First-principles data

InBS$_{2}$ [R$\bar{3}$m, #166] by DFT-r2SCAN → E$_{form}$ -0.47 eV atom⁻¹
InCu$_{3}$La$_{4}$ [Pmm2, #25] by DFT-r2SCAN → E$_{form}$ -0.24 eV atom⁻¹
Y$_{2}$C$_{2}$F [C2/c, #15] by DFT-r2SCAN → E$_{form}$ -1.48 eV atom⁻¹
BiBa$_{2}$RbO$_{5}$ [Immm, #71] by DFT-r2SCAN → E$_{form}$ -2.06 eV atom⁻¹
Ta2Nb3W3 [Immm] by DFT-r2SCAN → E$_{form}$ -0.03 eV atom⁻¹
Pb$_{7}$TeBr$_{12}$ [R$\bar{3}$, #148] by r2SCAN+rVV10 → E$_{form}$ -0.94 eV atom⁻¹
Zn$_{4}$Cu$_{7}$Ir [P$\bar{1}$, #2] by DFT-r2SCAN → E$_{form}$ -0.07 eV atom⁻¹
Y2AuSi [P21/m] by DFT-r2SCAN → E$_{form}$ -0.89 eV atom⁻¹
RhSb2 [P21/c] by DFT-r2SCAN → E$_{form}$ -0.51 eV atom⁻¹
Ga$_{2}$Ru$_{2}$LaC [P4/mmm, #123] by DFT-r2SCAN → E$_{form}$ -0.48 eV atom⁻¹
Mn4Au2CN [P-3m1] by DFT-r2SCAN → E$_{form}$ -0.28 eV atom⁻¹
SrPt2In7 [I4/mmm] by DFT-r2SCAN → E$_{form}$ -0.46 eV atom⁻¹